## monoclinic Ga$_{3}$AlPAs$_{3}$ (No. 8)
r2SCAN results
d$_{min}$(As–first shell): 2.436 Å
longest As bond length in the first coordination shell: 2.469 Å